The removal of one surface atom as SiF2(g) on Si(100)-(2×1), with one H on each dimer atom, after adsorbing 3.4 HF per nm² (1.18 nm² cell) was studied in RPBE//r2SCAN+rVV10 (remark: not checked against measurements; a rebuilt layer, which a real surface needn't reach; an upper bound), where its removal energy of the most easily removed site found, with surface species providing any ligands equals 1.50 eV.